Relaxed structures from a DFT study of these cases:
- Fe on Ga's site with added H near the interface of Al2O3 on GaN(0001)
- Fe on Ga's site near the interface of Al2O3 on GaN(0001)

They can include metastable forms and reference structures, such as a clean host or a free molecule. Learned potentials proposed many of the starting structures, and made any amorphous part.

A periodic cell (Al52FeGa74H5N75O79, charge +4), relaxed in r2SCAN:
286
Lattice="11.4785 0 0 -0.4415 11.47 0 -0.3313 -0.3754 23.6772" pbc="T T T"
N 0.792 10.079 0.033
N 8.73 2.458 0.11
N 2.524 3.999 0.082
N 10.939 4.79 0.101
N 7.857 5.495 0.052
N 6.544 0.164 0.227
N 0.337 1.69 0.208
N 4.753 6.263 0.165
N 1.686 7.066 0.238
N 6.964 8.55 0.161
N 3.91 9.354 0.175
N 10.037 7.833 0.302
N 9.148 10.89 0.279
Ga 5.17 1.479 0.636
Ga 2.162 2.194 0.684
Ga 10.461 3.022 0.735
Ga 7.349 3.74 0.665
Ga 4.318 4.473 0.715
Ga 2.543 10.607 0.702
Ga 8.299 0.731 0.842
Ga 1.206 5.255 0.752
Ga 9.57 6.009 0.792
Ga 6.553 6.752 0.767
Ga 3.481 7.571 0.8
Ga 0.336 8.353 0.815
Ga 5.665 9.823 0.813
Ga 10.959 11.324 0.76
Ga 8.68 9.088 0.88
N 5.217 1.44 2.645
N 2.116 2.201 2.75
N 10.486 2.985 2.704
N 7.397 3.73 2.68
N 4.333 4.497 2.688
N 1.209 5.286 2.712
N 6.536 6.789 2.736
N 2.544 10.59 2.683
N 10.946 11.357 2.719
N 8.298 0.691 2.783
N 9.612 6.017 2.757
N 3.438 7.553 2.755
N 0.351 8.329 2.765
N 8.724 9.091 2.818
N 5.649 9.852 2.766
Ga 3.495 0.875 3.237
Ga 0.284 1.677 3.269
Ga 5.65 3.212 3.32
Ga 2.567 4.058 3.258
Ga 4.778 6.276 3.349
Ga 6.527 0.176 3.362
Ga 8.721 2.486 3.367
Ga 10.938 4.751 3.375
Ga 7.845 5.497 3.358
Ga 1.669 7.052 3.379
Ga 10.059 7.798 3.379
Ga 6.96 8.564 3.401
Ga 3.878 9.34 3.359
Ga 0.795 10.107 3.358
Ga 9.178 10.876 3.392
N 6.526 0.176 5.322
N 3.463 0.888 5.257
N 0.331 1.676 5.297
Ga 2.139 2.211 5.29
N 8.748 2.465 5.334
N 5.641 3.216 5.292
N 2.552 4.034 5.261
N 10.945 4.737 5.342
N 7.852 5.512 5.318
N 4.76 6.285 5.31
N 3.86 9.352 5.335
N 0.784 10.108 5.32
N 1.657 7.045 5.352
N 10.068 7.806 5.355
N 6.964 8.585 5.351
N 9.198 10.88 5.365
Ga 5.203 1.444 5.943
Ga 4.328 4.498 5.923
Ga 3.435 7.554 5.948
Ga 0.344 8.335 5.946
Ga 2.527 10.607 5.936
Ga 8.293 0.681 5.964
Ga 10.506 2.963 5.989
Ga 7.409 3.734 5.953
Ga 1.21 5.265 5.987
Ga 9.61 6.017 5.966
Ga 6.532 6.79 5.95
Ga 8.738 9.085 5.971
Ga 5.635 9.867 5.954
Ga -0.517 11.366 5.965
H 1.823 2.143 7.207
N 8.304 0.654 7.923
N 5.145 1.423 7.893
N 7.408 3.727 7.906
N 4.298 4.499 7.865
N 9.623 6.022 7.921
N 6.537 6.805 7.895
N 3.419 7.561 7.897
N 8.75 9.079 7.924
N 5.6 9.881 7.906
N 10.525 2.915 7.958
N 1.202 5.281 7.961
N 0.377 8.445 7.985
N 2.406 10.584 7.965
N -0.442 11.289 8.013
N 2.049 2.197 8.191
Ga 5.624 3.226 8.518
Ga 4.776 6.284 8.504
Ga 6.952 8.601 8.53
Ga 6.508 0.19 8.567
Ga 3.438 0.917 8.647
Ga 8.723 2.445 8.563
Ga 2.577 4.041 8.601
Ga 10.898 4.736 8.612
Ga 7.838 5.522 8.573
Ga 1.699 7.055 8.612
Ga 10.02 7.785 8.618
Ga 3.867 9.318 8.562
Fe 0.782 10.084 8.61
Ga 9.154 10.838 8.608
Ga 0.27 1.65 8.782
N 5.621 3.247 10.432
N 4.771 6.316 10.416
N 0.79 10.029 10.398
N 6.48 0.247 10.505
N 8.736 2.444 10.496
N 2.599 3.982 10.533
N 7.807 5.532 10.525
N 10.05 7.75 10.545
N 6.972 8.667 10.451
N 3.841 9.366 10.478
N 9.208 10.874 10.538
N 3.397 0.922 10.561
N 10.869 4.738 10.57
N 1.69 7.031 10.567
N 0.32 1.625 10.708
Ga 1.214 5.208 11.047
Ga 7.381 3.72 11.064
Ga 4.382 4.556 11.104
Ga 6.499 6.863 11.098
Ga 3.49 7.578 11.119
Ga 8.744 9.097 11.134
Ga 5.629 9.924 11.094
Ga 8.26 0.674 11.19
Ga 5.158 1.522 11.196
Ga 2.127 2.217 11.249
Ga 10.447 2.943 11.215
Ga 2.572 10.615 11.215
Ga -0.121 -0.181 11.339
Ga 9.519 6.004 11.316
Ga 0.304 8.176 11.282
H 8.317 0.535 12.725
O 6.576 7.404 12.841
O 7.311 3.341 12.866
O 4.801 4.781 12.923
O 1.102 5.024 12.857
O 3.884 7.518 12.899
O 9.072 8.938 12.934
O 5.296 10.032 12.883
O 4.77 1.926 12.952
O -0.208 10.629 13.03
O 1.834 2.449 13.052
O 10.388 3.014 13.114
O 9.032 6.119 13.148
O 0.225 7.819 13.148
O 2.524 10.79 13.059
Al 8.126 7.659 13.701
Al 5.606 3.295 13.767
Al 0.513 3.593 13.834
Al 5.287 8.422 13.836
Al 8.705 2.918 13.926
Al 4.06 6.075 13.925
Al 0.863 6.37 13.975
Al 4.12 10.95 13.979
Al 10.558 9.151 14.115
Al 1.136 11.083 14.326
Al 2.865 2.363 14.519
O 8.668 1.315 14.722
O 2.462 6.175 14.757
O -0.26 5.216 14.852
Al 9.361 5.738 14.944
O 6.962 8.643 14.858
O 5.569 0.489 15.017
O 4.138 3.568 14.986
O 4.243 9.456 14.982
O 3.102 0.668 15.145
O 5.088 6.883 15.074
O 9.653 7.628 15.103
O 0.436 0.742 15.177
O 6.694 2.979 15.214
O 8.982 4.031 15.206
O 0.69 9.553 15.213
O 9.446 10.254 15.201
Al 10.158 0.509 15.384
O 1.396 3.106 15.358
Al 7.055 1.176 15.605
O 7.542 5.969 15.653
Al 7.965 9.659 15.946
Al 6.505 7.339 16.146
Al 7.459 4.242 16.293
Al 4.546 0.842 16.515
Al 2.47 6.518 16.495
Al 0.642 2.009 16.65
O 7.286 11.12 16.574
Al 4.325 3.958 16.717
Al -0.112 5.143 16.662
Al 4.092 9.187 16.676
O 10.336 1.532 16.808
O 0.753 6.652 16.791
O 2.64 8.223 16.85
Al 0.958 8.967 16.875
O 9.755 5.84 16.97
Al 9.597 7.62 17.052
O 7.96 8.291 17.087
O 6.169 1.463 17.216
O 3.804 2.352 17.251
O 5.904 4.535 17.342
O 3.192 5.199 17.412
O 5.338 8.074 17.365
O 10.734 8.916 17.435
O 0.096 3.635 17.52
O 3.998 10.773 17.481
O 8.496 3.843 17.78
Al 9.52 2.464 18.037
Al 7.145 0.374 18.096
O 1.533 1.405 18.121
O 1.538 9.818 18.452
Al 9.052 5.369 18.713
O 8.495 1.19 18.774
Al 3.256 2.298 18.931
O 9.679 7.211 19.013
Al 5.069 7.681 19.072
Al 10.278 9.34 19.11
Al 1.542 -0.043 19.18
Al 5.875 4.638 19.167
O 5.913 10.799 19.267
O -0.625 11.048 19.292
Al 0.311 3.482 19.386
O 2.141 3.668 19.398
Al 2.912 5.323 19.375
O 4.633 6.011 19.421
O 1.641 6.639 19.43
O 8.691 10.136 19.396
Al 4.104 10.658 19.377
O 10.563 2.216 19.479
O 10.683 4.957 19.502
O 3.747 8.818 19.459
O 3.387 0.596 19.611
O 4.8 3.263 19.647
Al 1.935 8.444 19.644
Al 9.873 0.519 19.691
O 7.509 5.211 19.702
Al -0.217 6.68 19.84
O 6.501 8.089 19.945
Al 7.115 9.684 19.87
O 0.096 8.515 20.088
O 1.576 -0.294 21.138
O 0.522 3.605 21.325
O 3.025 5.151 21.312
O 3.981 10.629 21.344
O 9.332 0.644 21.426
O 6.708 2.055 21.359
Al 5.221 2.934 21.497
O 5.792 4.754 21.543
O 2.03 8.63 21.474
O 3.412 2.282 21.574
O 8.935 3.853 21.578
Al 7.584 5.128 21.619
O 10.785 6.333 21.581
O 7.229 9.757 21.648
Al 3.159 0.455 21.651
O 8.013 6.909 21.741
Al 0.467 9.579 21.745
Al 2.229 3.637 21.83
O 4.835 7.635 21.752
O 10.022 9.264 21.765
Al 8.334 2.13 21.884
Al 10.588 4.524 21.867
Al 6.629 8.065 21.877
Al 4.475 5.894 21.963
Al 3.664 8.994 21.978
Al 9.617 7.531 22.143
Al 8.756 10.479 22.124
H 6.255 -0.249 22.882
H 0.001 1.303 22.861
H 1.356 6.735 22.894
N 3.089 0.509 23.668
N 5.268 2.859 23.652

A periodic cell (Al52FeGa74H5N75O79, charge +3, net moment 3 μB), relaxed in r2SCAN:
286
Lattice="11.4785 0 0 -0.4415 11.47 0 -0.3313 -0.3754 23.6772" pbc="T T T"
N 7.865 5.5 0.05
N 0.797 10.089 0.042
N 8.741 2.465 0.115
N 2.529 4.01 0.063
N 10.95 4.79 0.118
N 6.544 0.174 0.229
N 0.337 1.693 0.189
N 4.754 6.269 0.171
N 1.687 7.068 0.248
N 6.968 8.557 0.159
N 3.909 9.364 0.182
N 10.044 7.837 0.303
N 9.156 10.897 0.287
Ga 5.162 1.487 0.652
Ga 2.162 2.201 0.678
Ga 7.353 3.744 0.668
Ga 4.311 4.474 0.73
Ga 2.547 10.626 0.724
Ga 8.301 0.738 0.844
Ga 10.476 3.017 0.758
Ga 1.223 5.25 0.776
Ga 9.579 6.011 0.798
Ga 6.557 6.756 0.768
Ga 3.482 7.578 0.808
Ga 0.343 8.362 0.826
Ga 5.668 9.832 0.816
Ga 10.969 11.341 0.785
Ga 8.687 9.093 0.882
N 5.199 1.447 2.652
N 2.122 2.211 2.666
N 10.508 2.979 2.721
N 7.404 3.734 2.679
N 4.321 4.5 2.697
N 1.226 5.278 2.731
N 6.537 6.794 2.733
N 2.543 10.62 2.699
N 10.958 11.382 2.74
N 8.293 0.698 2.779
N 9.619 6.021 2.76
N 3.437 7.568 2.756
N 0.356 8.337 2.772
N 8.728 9.097 2.815
N 5.649 9.86 2.762
Ga 3.451 0.931 3.297
Ga 0.361 1.704 3.335
Ga 5.65 3.218 3.318
Ga 2.561 3.999 3.317
Ga 4.772 6.28 3.346
Ga 6.516 0.188 3.361
Ga 8.736 2.488 3.367
Ga 10.95 4.751 3.382
Ga 7.849 5.502 3.358
Ga 1.675 7.051 3.387
Ga 10.064 7.805 3.386
Ga 6.961 8.573 3.399
Ga 3.874 9.359 3.364
Ga 0.801 10.117 3.383
Ga 9.184 10.889 3.39
N 6.524 0.184 5.315
N 3.454 0.923 5.266
N 0.377 1.703 5.318
N 8.751 2.469 5.334
N 5.649 3.229 5.286
N 2.559 4.027 5.276
N 10.948 4.742 5.349
N 7.854 5.521 5.314
N 4.764 6.308 5.303
N 6.964 8.594 5.344
N 3.86 9.364 5.329
N 0.782 10.117 5.344
N 1.655 7.058 5.355
N 10.067 7.807 5.355
N 9.189 10.884 5.35
Ga 2.174 2.229 5.821
Ga 5.2 1.453 5.935
Ga 7.41 3.742 5.943
Ga 4.332 4.52 5.907
Ga 6.534 6.802 5.947
Ga 3.433 7.572 5.95
Ga 11.391 -0.069 5.956
Ga 8.287 0.682 5.957
Ga 10.518 2.955 5.967
Ga 1.226 5.269 5.978
Ga 9.613 6.017 5.97
Ga 0.339 8.341 5.972
Ga 8.738 9.089 5.963
Ga 5.632 9.876 5.955
Ga 2.541 10.639 5.95
N 2.237 2.314 7.807
H 1.225 2.438 7.824
N 8.281 0.658 7.919
N 5.148 1.456 7.887
N 7.408 3.739 7.897
N 4.349 4.547 7.852
N 9.614 5.995 7.924
N 6.546 6.815 7.891
N 3.413 7.581 7.9
N 8.74 9.05 7.916
N 5.611 9.886 7.904
N 2.483 10.642 7.937
N -0.54 11.309 7.938
N 10.528 2.914 7.96
N 1.211 5.269 7.958
N 0.325 8.342 7.995
Ga 5.628 3.24 8.506
Ga 4.783 6.322 8.497
Ga 6.948 8.606 8.527
Ga 3.854 9.358 8.549
Ga 6.484 0.203 8.564
Ga 3.416 0.932 8.59
Ga 8.684 2.451 8.552
Ga 2.638 4.081 8.554
Ga 10.909 4.737 8.615
Ga 7.835 5.525 8.572
Ga 1.689 7.052 8.608
Ga 10.022 7.757 8.619
Fe 0.777 10.059 8.637
Ga 9.116 10.804 8.581
Ga -0.045 1.485 8.854
N 5.616 3.246 10.426
N 4.772 6.319 10.413
N 6.465 0.253 10.506
N 3.369 0.919 10.52
N 8.733 2.439 10.484
N 2.597 3.968 10.491
N 7.804 5.525 10.528
N 6.971 8.664 10.451
N 3.846 9.369 10.473
N 0.797 9.961 10.532
N 9.199 10.864 10.52
N 10.87 4.729 10.574
N 1.695 7.013 10.569
N 10.05 7.733 10.554
N 0.295 1.597 10.701
Ga 1.222 5.199 11.032
Ga 7.375 3.713 11.059
Ga 4.379 4.557 11.088
Ga 6.499 6.863 11.095
Ga 3.49 7.584 11.108
Ga 8.745 9.085 11.125
Ga 5.623 9.924 11.085
Ga 8.252 0.663 11.197
Ga 5.125 1.523 11.18
Ga 2.117 2.211 11.201
Ga 10.431 2.951 11.225
Ga 2.556 10.599 11.214
Ga 9.516 6.004 11.314
Ga 0.315 8.17 11.294
Ga -0.568 11.227 11.353
H 8.328 0.561 12.723
O 1.111 5.011 12.848
O 6.584 7.396 12.843
O 4.721 1.955 12.943
O 7.306 3.33 12.862
O 4.797 4.784 12.912
O 3.893 7.523 12.893
O 9.079 8.942 12.934
O 5.312 10.026 12.883
O 1.823 2.432 13.011
O 10.385 3.005 13.117
O -0.219 10.643 13.07
O 2.54 10.802 13.066
O 9.037 6.116 13.153
O 0.225 7.81 13.164
Al 8.136 7.659 13.696
Al 5.605 3.299 13.759
Al 0.523 3.578 13.822
Al 5.299 8.417 13.829
Al 8.697 2.907 13.932
Al 4.064 6.079 13.915
Al 0.868 6.358 13.967
Al 4.135 10.932 13.973
Al 10.565 9.147 14.125
Al 1.15 11.083 14.34
Al 2.897 2.351 14.456
O 8.673 1.317 14.747
O 2.468 6.173 14.749
O -0.251 5.212 14.853
Al 9.368 5.736 14.945
O 6.969 8.637 14.857
O 5.566 0.498 15.002
O 4.146 3.566 14.981
O 4.258 9.449 14.985
O 5.091 6.877 15.073
O 9.653 7.63 15.107
O 0.446 0.739 15.186
O 3.103 0.676 15.152
O 6.697 2.978 15.206
O 8.981 4.032 15.201
O 0.701 9.549 15.222
O 9.452 10.255 15.215
O 1.425 3.091 15.325
Al 10.168 0.512 15.391
Al 7.054 1.173 15.601
O 7.546 5.966 15.662
Al 7.967 9.655 15.946
Al 6.508 7.337 16.145
Al 7.459 4.24 16.29
Al 4.539 0.848 16.507
Al 2.483 6.522 16.484
Al 0.669 2.016 16.639
O 7.27 11.106 16.571
Al 4.323 3.956 16.712
Al -0.098 5.157 16.663
Al 4.102 9.19 16.678
O 10.356 1.546 16.807
O 0.762 6.675 16.778
O 2.656 8.223 16.85
Al 0.962 8.944 16.877
O 9.765 5.842 16.965
Al 9.596 7.62 17.056
O 7.961 8.29 17.089
O 6.172 1.463 17.209
O 3.812 2.356 17.262
O 5.905 4.528 17.341
O 3.193 5.201 17.404
O 5.347 8.075 17.365
O 10.737 8.914 17.438
O 0.141 3.647 17.504
O 4.005 10.777 17.479
O 8.502 3.842 17.775
Al 9.518 2.458 18.03
Al 7.142 0.371 18.09
O 1.539 1.406 18.122
O 1.54 9.813 18.451
Al 9.059 5.367 18.709
O 8.5 1.181 18.761
Al 3.278 2.303 18.947
O 9.679 7.21 19.012
Al 5.075 7.684 19.072
Al 10.287 9.345 19.111
Al 1.55 -0.043 19.176
Al 5.882 4.637 19.167
O 5.918 10.8 19.269
O -0.619 11.052 19.29
Al 0.322 3.487 19.374
O 2.154 3.672 19.4
Al 2.919 5.329 19.373
O 4.641 6.012 19.408
O 1.646 6.642 19.425
O 8.698 10.136 19.393
Al 4.108 10.657 19.379
O 10.564 2.225 19.468
O 10.7 4.965 19.47
O 3.75 8.818 19.452
O 3.396 0.594 19.608
Al 1.939 8.446 19.648
Al 9.878 0.523 19.689
O 4.814 3.264 19.654
O 7.518 5.209 19.701
Al -0.215 6.679 19.838
O 6.504 8.096 19.948
Al 7.124 9.688 19.874
O 0.099 8.512 20.09
O 1.584 -0.295 21.133
O 0.526 3.615 21.315
O 3.034 5.162 21.305
O 3.987 10.626 21.34
O 9.339 0.649 21.423
O 6.724 2.07 21.357
Al 5.234 2.938 21.515
O 5.799 4.765 21.544
O 2.034 8.631 21.476
O 3.417 2.286 21.561
O 8.95 3.86 21.581
Al 7.593 5.133 21.625
O 10.783 6.326 21.576
O 7.241 9.762 21.649
Al 3.165 0.457 21.656
O 8.019 6.916 21.739
Al 2.235 3.645 21.824
O 4.837 7.64 21.753
O 10.03 9.268 21.768
Al 0.474 9.586 21.757
Al 8.345 2.138 21.893
Al 10.6 4.521 21.894
Al 6.633 8.07 21.881
Al 4.479 5.898 21.975
Al 3.665 8.999 21.99
Al 9.624 7.532 22.146
Al 8.767 10.486 22.134
H -0.019 1.298 22.844
H 6.25 -0.234 22.884
H 1.356 6.728 22.904
N 3.094 0.512 23.651
N 5.268 2.866 23.652

A periodic cell (Al52FeGa74H5N75O79, charge +3, net moment 3 μB), relaxed in r2SCAN:
286
Lattice="11.4785 0 0 -0.4415 11.47 0 -0.3313 -0.3754 23.6772" pbc="T T T"
N 7.857 5.503 0.05
N 0.791 10.092 0.045
N 8.73 2.469 0.111
N 2.521 4.009 0.071
N 10.945 4.794 0.117
N 6.529 0.177 0.231
N 0.328 1.694 0.19
N 4.745 6.267 0.174
N 6.958 8.557 0.158
N 3.901 9.366 0.188
N 1.681 7.066 0.253
N 10.039 7.838 0.299
N 9.146 10.898 0.288
Ga 5.146 1.49 0.665
Ga 2.153 2.201 0.683
Ga 7.342 3.747 0.668
Ga 4.298 4.475 0.743
Ga 2.541 10.632 0.732
Ga 8.287 0.743 0.835
Ga 10.466 3.021 0.752
Ga 1.217 5.248 0.787
Ga 9.571 6.013 0.796
Ga 6.547 6.756 0.77
Ga 3.476 7.579 0.812
Ga 0.337 8.361 0.823
Ga 5.66 9.833 0.819
Ga 10.96 11.343 0.785
Ga 8.677 9.09 0.875
N 5.175 1.447 2.667
N 2.109 2.21 2.667
N 10.493 2.985 2.712
N 7.389 3.737 2.676
N 4.3 4.495 2.712
N 1.224 5.272 2.742
N 6.524 6.791 2.735
N 2.539 10.627 2.711
N 10.946 11.382 2.744
N 8.273 0.704 2.769
N 9.609 6.024 2.757
N 3.431 7.568 2.761
N 0.351 8.332 2.77
N 8.717 9.09 2.807
N 5.642 9.86 2.764
Ga 3.426 0.942 3.334
Ga 0.35 1.716 3.328
Ga 5.638 3.218 3.329
Ga 6.5 0.191 3.362
Ga 8.723 2.493 3.361
Ga 2.545 3.98 3.354
Ga 10.94 4.755 3.381
Ga 7.84 5.502 3.358
Ga 4.761 6.274 3.356
Ga 1.67 7.046 3.392
Ga 10.058 7.806 3.382
Ga 6.951 8.569 3.4
Ga 3.868 9.359 3.367
Ga 0.797 10.112 3.374
Ga 9.158 10.887 3.358
N 6.508 0.187 5.316
N 3.412 0.941 5.31
N 0.338 1.711 5.3
N 8.736 2.476 5.322
N 5.638 3.227 5.292
N 2.533 3.991 5.319
N 10.94 4.756 5.34
N 7.847 5.521 5.312
N 4.753 6.293 5.312
N 6.958 8.588 5.346
N 3.858 9.36 5.334
N 0.773 10.115 5.342
N 9.145 10.877 5.321
N 1.654 7.054 5.36
N 10.065 7.814 5.352
Ga 11.335 -0.071 5.831
Ga 8.271 0.696 5.947
Ga 5.18 1.455 5.946
Ga 7.399 3.744 5.95
Ga 4.311 4.503 5.925
Ga 6.525 6.795 5.95
Ga 2.096 2.217 5.965
Ga 10.497 2.978 5.971
Ga 1.218 5.264 5.991
Ga 9.605 6.025 5.966
Ga 3.432 7.565 5.957
Ga 0.34 8.336 5.971
Ga 8.731 9.085 5.959
Ga 5.633 9.875 5.956
Ga 2.543 10.634 5.95
H 1.034 0.126 7.611
N 0.051 -0.055 7.881
N 8.325 0.668 7.904
N 5.181 1.446 7.893
N 2.087 2.194 7.938
N 10.507 2.975 7.937
N 7.416 3.736 7.899
N 4.317 4.511 7.867
N 9.605 6.024 7.917
N 6.55 6.816 7.893
N 3.43 7.573 7.905
N 8.787 9.095 7.912
N 5.638 9.886 7.902
N 1.216 5.256 7.963
N 0.348 8.303 8.006
N 2.499 10.626 7.954
Ga 5.639 3.236 8.51
Ga 4.783 6.295 8.498
Ga 6.978 8.611 8.522
Ga 6.519 0.203 8.562
Ga 3.443 0.957 8.608
Ga 8.734 2.46 8.554
Ga 2.588 3.982 8.553
Ga 10.901 4.768 8.602
Ga 7.839 5.521 8.57
Ga 1.717 7.014 8.617
Ga 10.033 7.765 8.624
Ga 3.889 9.346 8.554
Ga 9.141 10.852 8.59
Ga 0.337 1.8 8.699
Fe 0.855 9.955 8.692
N 5.638 3.245 10.427
N 4.794 6.315 10.413
N 7.009 8.667 10.445
N 6.507 0.246 10.5
N 3.41 0.912 10.542
N 8.751 2.443 10.483
N 2.615 3.961 10.505
N 7.82 5.525 10.524
N 3.877 9.363 10.478
N 9.253 10.876 10.495
N 0.355 1.637 10.641
N 10.884 4.737 10.565
N 1.715 7.006 10.578
N 10.072 7.734 10.555
N 0.825 9.948 10.558
Ga 1.238 5.189 11.033
Ga 7.395 3.713 11.06
Ga 4.393 4.552 11.084
Ga 6.522 6.864 11.088
Ga 3.511 7.576 11.109
Ga 8.783 9.099 11.116
Ga 5.658 9.92 11.081
Ga 8.291 0.669 11.187
Ga 5.168 1.518 11.181
Ga 2.151 2.208 11.233
Ga 10.467 2.936 11.187
Ga 2.6 10.6 11.227
Ga -0.076 -0.18 11.299
Ga 9.531 6 11.31
Ga 0.333 8.157 11.308
H 8.385 0.529 12.71
O 6.601 7.404 12.834
O 4.783 1.931 12.94
O 7.322 3.338 12.866
O 4.802 4.779 12.912
O 1.114 5.013 12.851
O 3.903 7.516 12.895
O 9.098 8.956 12.926
O 5.336 10.018 12.879
O 1.839 2.436 13.044
O -0.195 10.677 13.033
O 10.398 3 13.095
O 9.044 6.125 13.146
O 2.565 10.811 13.078
O 0.239 7.82 13.177
Al 8.152 7.672 13.687
Al 5.611 3.298 13.755
Al 0.516 3.582 13.818
Al 5.311 8.405 13.825
Al 8.72 2.908 13.912
Al 4.065 6.07 13.921
Al 0.868 6.356 13.973
Al 4.168 10.923 13.96
Al 10.579 9.169 14.112
Al 1.157 11.121 14.325
Al 2.864 2.379 14.519
O 8.664 1.324 14.739
O -0.265 5.21 14.843
O 2.468 6.178 14.756
Al 9.361 5.736 14.937
O 6.98 8.637 14.854
O 5.559 0.491 15.015
O 4.136 3.582 14.983
O 4.268 9.442 14.978
O 5.104 6.873 15.066
O 9.661 7.633 15.101
O 3.077 0.703 15.181
O 0.428 0.764 15.166
O 6.679 2.983 15.218
O 8.984 4.026 15.195
O 0.703 9.592 15.215
O 9.454 10.258 15.202
Al 10.154 0.515 15.382
O 1.392 3.119 15.354
Al 7.047 1.182 15.602
O 7.549 5.962 15.657
Al 7.972 9.658 15.944
Al 6.516 7.335 16.14
Al 7.463 4.237 16.289
Al 4.529 0.846 16.509
Al 2.463 6.516 16.495
Al 0.643 2.003 16.645
O 7.278 11.113 16.569
Al 4.334 3.965 16.715
Al -0.118 5.121 16.652
Al 4.095 9.182 16.67
O 10.341 1.507 16.823
O 0.757 6.611 16.806
O 2.63 8.23 16.84
Al 0.972 9.021 16.877
O 9.756 5.838 16.964
Al 9.613 7.62 17.041
O 7.972 8.29 17.085
O 6.164 1.459 17.214
O 3.811 2.365 17.26
O 5.912 4.537 17.347
O 3.206 5.208 17.412
O 5.342 8.07 17.359
O 10.752 8.918 17.431
O 0.075 3.614 17.516
O 3.995 10.77 17.473
O 8.502 3.839 17.776
Al 9.532 2.463 18.035
Al 7.145 0.374 18.09
O 1.532 1.405 18.119
O 1.546 9.835 18.459
Al 9.057 5.37 18.704
O 8.495 1.191 18.77
Al 3.271 2.31 18.942
O 9.687 7.221 19.007
Al 5.071 7.685 19.068
Al 10.278 9.335 19.108
Al 1.54 -0.031 19.189
Al 5.881 4.643 19.171
O 5.912 10.802 19.264
O -0.626 11.046 19.294
Al 0.311 3.485 19.386
O 2.14 3.676 19.387
Al 2.918 5.329 19.373
O 4.639 6.016 19.419
O 1.65 6.647 19.435
O 3.746 8.819 19.447
O 8.69 10.134 19.389
Al 4.1 10.659 19.372
O 10.562 2.216 19.488
O 10.693 4.966 19.48
O 3.392 0.603 19.609
Al 1.937 8.45 19.649
Al 9.87 0.518 19.69
O 4.803 3.272 19.654
O 7.517 5.214 19.702
Al -0.211 6.681 19.833
O 6.497 8.098 19.948
Al 7.115 9.691 19.873
O 0.1 8.518 20.088
O 1.578 -0.286 21.137
O 0.523 3.618 21.32
O 3.03 5.156 21.308
O 3.981 10.628 21.339
O 9.328 0.647 21.425
O 6.713 2.074 21.361
Al 5.223 2.944 21.514
O 5.795 4.767 21.547
O 2.03 8.639 21.478
O 3.41 2.29 21.566
O 8.945 3.863 21.583
Al 7.588 5.136 21.624
O 10.784 6.333 21.575
O 7.234 9.762 21.649
Al 3.162 0.461 21.657
O 8.014 6.919 21.739
Al 2.229 3.646 21.835
O 4.829 7.642 21.758
O 10.025 9.271 21.767
Al 0.469 9.591 21.756
Al 8.337 2.14 21.888
Al 10.596 4.528 21.891
Al 6.626 8.071 21.88
Al 4.472 5.899 21.975
Al 3.659 9.003 21.995
Al 9.62 7.535 22.141
Al 8.759 10.486 22.134
H -0.025 1.298 22.844
H 6.224 -0.227 22.885
H 1.351 6.72 22.909
N 3.085 0.514 23.654
N 5.255 2.867 23.66
